Computed values

Mn3ScO5H in P-3m1 was studied in r2SCAN+rVV10, where its lead of parallel spins over the best other order equals -269 meV per magnetic atom. Within r²SCAN, MnCo₂Rh₃ in P4/mmm, No. 123 is found to have a net moment of 0.43 μB per atom. Within r2SCAN+rVV10, BaSc₂S₄ in P2₁/m, No. 11 is found to have a net moment of 0.00 μB per atom. tungsten(VI) chloride (WCl₆) in R3m, No. 160 was studied in r2SCAN+rVV10, where its net moment equals 0.00 μB per atom.